1. LiBa2AlS4 (space group P21/m): DFT-r2SCAN electron effective mass m* 0.50 m_e
2. InBiO2 (indium bismuth oxide) (space group P6_3/mmc), (10-10) slab, 14.5 Å thick: DFT-HSE06 (remark: doubtful: it includes the strain energy of another functional's geometry) E_surf 0.60 J m-2
3. Ni3Sn2Sb (space group Cmcm), (110) surface, 17.7 Å film: DFT-r2SCAN E_surf 1.29 J m-2
4. Sr-Pd-Au compound Sr8Pd5Au (space group I-4), calcium-for-strontium substitution (next to 1 Au and 2 Pd), 1 in every 16 substituted: DFT-HSE06 substitution energy -0.04 eV
5. Cs2TlVSe4 (cesium thallium vanadium selenide) (space group I-42m), (001) slab, 11.5 Å thick: DFT-r2SCAN valence band maximum below the vacuum level 5.03 eV
6. ScNiAl (space group P31m), Ga substituting for Al, 1 in 9: TM (remark: doubtful: the cell's symmetry or starting geometry may have kept it from a lower structure) near-Fermi-level density of states (DOS, window half-width ≈ 0.4 eV) 0.701 states/eV per atom
7. Y2BiO2 (yttrium bismuth oxide) (space group I4/mmm), sulfur-for-oxygen substitution, 1 in every 10 substituted: DFT-HSE06 substitution energy 4.81 eV
8. Y6Zn5Al (space group Cmmm), (010) surface, 7.5 Å film: DFT-PBEsol electron work function 3.63 eV
9. Y-Sc-Rh-Pb compound Y3Sc3RhPb2 (space group P-62m): optPBE-vdW (remark: doubtful: the average over energy may be far from the value at the Fermi level itself, and can even change the other way) near-Fermi-level density of states (DOS, window half-width ≈ 0.4 eV) 1.188 states/eV per atom
10. AgNaN2O4(010) (space group Fdd2), 8.3 Å thick: DFT-PBEsol valence band maximum below the vacuum level 6.20 eV
11. Ti-Ru-Cu compound Ti3Ru2Cu (space group P4/mmm): DFT-r2SCAN volume 14.4 Å³ per atom
12. ScIrCoIn (space group F-43m), neutral Sc-on-In antisite, 32-atom cell: r²SCAN+SOC (remark: doubtful) near-Fermi-level density of states (DOS, window half-width ≈ 0.4 eV) 0.379 states/eV per atom